{"formula": "tetragonal Sc₂WRu₅B₂", "sg": "P4/mbm", "xc": "r²SCAN", "number of electrons in occupied 2p states per B atom": 2.4, "DOS-weighted average of E − E_F over occupied B 2p states [eV]": -3.91}
{"formula": "Na2(UO2)3(P2O7)2", "sg": "P-1", "xc": "r²SCAN", "number of electrons in occupied 2p states per O atom": 4.8, "centroid of the occupied O 2p PDOS (E_VBM = 0) [eV]": -2.62}
{"formula": "orthorhombic ZrSb", "sg": "Cmcm", "xc": "r²SCAN", "number of electrons in occupied 4d states per Zr atom": 3.1, "DOS-weighted average of E − E_F over occupied Zr 4d states [eV]": -1.82, "number of electrons in occupied 5s states per Sb atom": 1.5, "DOS-weighted average of E − E_F over occupied Sb 5s states [eV]": -9.55, "number of electrons in occupied 5p states per Sb atom": 3.6, "DOS-weighted average of E − E_F over occupied Sb 5p states [eV]": -2.92}
{"formula": "tetragonal Al₂BiP", "sg": "I4̄2d", "xc": "r2SCAN+rVV10", "number of electrons in occupied 3p states per Al atom": 1.8, "number of electrons in occupied 6s states per Bi atom": 1.5, "centroid of the occupied Bi 6s PDOS (E_VBM = 0) [eV]": -10.70, "number of electrons in occupied 6p states per Bi atom": 3.6, "centroid of the occupied Bi 6p PDOS (E_VBM = 0) [eV]": -2.13, "number of electrons in occupied 3p states per P atom": 3.9}
{"formula": "monoclinic rubidium bichromate", "sg": "C2/c", "xc": "r²SCAN", "number of electrons in occupied 4p states per Rb atom": 6.0, "centroid of the occupied Rb 4p PDOS (E_VBM = 0) [eV]": -7.86, "number of electrons in occupied 3d states per Cr atom": 3.9, "centroid of the occupied Cr 3d PDOS (E_VBM = 0) [eV]": -3.32, "number of electrons in occupied 2p states per O atom": 4.7, "centroid of the occupied O 2p PDOS (E_VBM = 0) [eV]": -1.81}
{"formula": "Ba2PtAs2", "sg": "C2/m", "xc": "r2SCAN+rVV10", "number of electrons in occupied 5p states per Ba atom": 6.0, "DOS-weighted average of E − E_F over occupied Ba 5p states [eV]": -13.32, "number of electrons in occupied 5d states per Pt atom": 9.2, "DOS-weighted average of E − E_F over occupied Pt 5d states [eV]": -3.05, "number of electrons in occupied 4s states per As atom": 1.8, "DOS-weighted average of E − E_F over occupied As 4s states [eV]": -10.37}
{"formula": "trigonal CaMnSe₂", "sg": "P3̄m1", "xc": "r²SCAN", "number of electrons in occupied 3d states per Mn atom": 5.3, "centroid of the occupied Mn 3d PDOS (E_VBM = 0) [eV]": -2.91, "number of electrons in occupied 4p states per Se atom": 5.2, "centroid of the occupied Se 4p PDOS (E_VBM = 0) [eV]": -2.41}
{"formula": "monoclinic Y₄CoRu", "sg": "C2/c", "xc": "r²SCAN", "number of electrons in occupied 4d states per Y atom": 2.0, "DOS-weighted average of E − E_F over occupied Y 4d states [eV]": -1.69, "number of electrons in occupied 3d states per Co atom": 7.9, "DOS-weighted average of E − E_F over occupied Co 3d states [eV]": -1.66, "number of electrons in occupied 4d states per Ru atom": 7.6, "DOS-weighted average of E − E_F over occupied Ru 4d states [eV]": -1.91}
{"formula": "LiTmNiSn", "sg": "F-43m", "xc": "r²SCAN", "number of electrons in occupied 5d states per Tm atom": 2.5, "centroid of the occupied Tm 5d PDOS (E_VBM = 0) [eV]": -2.22, "number of electrons in occupied 3d states per Ni atom": 8.9, "centroid of the occupied Ni 3d PDOS (E_VBM = 0) [eV]": -1.71, "number of electrons in occupied 5s states per Sn atom": 1.3, "centroid of the occupied Sn 5s PDOS (E_VBM = 0) [eV]": -8.05}
{"formula": "orthorhombic Ca₅Ga₆", "sg": "Cmmm", "xc": "r²SCAN", "number of electrons in occupied 4s states per Ga atom": 1.3, "DOS-weighted average of E − E_F over occupied Ga 4s states [eV]": -6.14, "number of electrons in occupied 4p states per Ga atom": 2.8, "DOS-weighted average of E − E_F over occupied Ga 4p states [eV]": -1.84}
{"formula": "ZrTi2Ni2Pd2As4", "sg": "Pm", "xc": "r²SCAN", "number of electrons in occupied 4d states per Pd atom": 9.2, "DOS-weighted average of E − E_F over occupied Pd 4d states [eV]": -3.75, "number of electrons in occupied 4s states per As atom": 1.6, "DOS-weighted average of E − E_F over occupied As 4s states [eV]": -12.15, "number of electrons in occupied 4p states per As atom": 3.8, "DOS-weighted average of E − E_F over occupied As 4p states [eV]": -4.29}
{"formula": "cubic Mg₂InGa", "sg": "Fm3̄m", "xc": "r²SCAN", "number of electrons in occupied 4p states per Ga atom": 2.6, "DOS-weighted average of E − E_F over occupied Ga 4p states [eV]": -3.10}
{"formula": "CoTe2", "sg": "P-3m1", "xc": "r2SCAN+rVV10", "number of electrons in occupied 3d states per Co atom": 8.0, "DOS-weighted average of E − E_F over occupied Co 3d states [eV]": -1.63, "number of electrons in occupied 5s states per Te atom": 1.9, "DOS-weighted average of E − E_F over occupied Te 5s states [eV]": -11.52, "number of electrons in occupied 5p states per Te atom": 4.2, "DOS-weighted average of E − E_F over occupied Te 5p states [eV]": -3.34}
{"formula": "orthorhombic Zr₂CoN", "sg": "Cmcm", "xc": "r²SCAN", "number of electrons in occupied 4d states per Zr atom": 2.8, "DOS-weighted average of E − E_F over occupied Zr 4d states [eV]": -2.95, "number of electrons in occupied 3d states per Co atom": 7.9, "DOS-weighted average of E − E_F over occupied Co 3d states [eV]": -2.32, "number of electrons in occupied 2p states per N atom": 4.1, "DOS-weighted average of E − E_F over occupied N 2p states [eV]": -5.06}
{"formula": "orthorhombic Cr₂SeS₂", "sg": "Immm", "xc": "r²SCAN", "number of electrons in occupied 3d states per Cr atom": 4.7, "centroid of the occupied Cr 3d PDOS (E_VBM = 0) [eV]": -2.51, "number of electrons in occupied 4p states per Se atom": 4.8, "centroid of the occupied Se 4p PDOS (E_VBM = 0) [eV]": -2.55, "number of electrons in occupied 3p states per S atom": 4.6, "centroid of the occupied S 3p PDOS (E_VBM = 0) [eV]": -3.54}
{"formula": "tetragonal LaSc₂Ag₂", "sg": "P4/mbm", "xc": "r²SCAN", "number of electrons in occupied 4d states per Ag atom": 9.7, "DOS-weighted average of E − E_F over occupied Ag 4d states [eV]": -5.28}